Computed values

Q: What does PBE give for rutile WO2?
A: The average DOS within approximately ±0.2 eV of the Fermi level is 0.305 states/eV per atom.

In the lab, unstrained K2NaAlF6 (elpasolite, Fm-3m) shows a density of 2.99 g/cm³ (given as specific gravity).
Q: What does PBEsol give for elpasolite K2NaAlF6 ((110) plane strained biaxially by +3%)?
A: The mass density is 2.890 g/cm3, the average nearest-neighbor distance is 2.070 angstrom, the d_min(K–first shell) is 2.825 angstrom, the largest K–ligand distance in the first coordination shell is 2.970 angstrom and the (110) out-of-plane strain is -1.922 %.